YAl3N4 (space group #8), Pd_Y, chemically ordered alloy by r2SCAN => distance from the Pd atom to its nearest neighbour, N (charge -2) 2.07 Å, displacement of the Pd atom from the lattice site (charge -2) 0.54 Å, distance from the Pd atom to its nearest neighbour, N (charge -3) 2.10 Å, displacement of the Pd atom from the lattice site (charge -3) 0.67 Å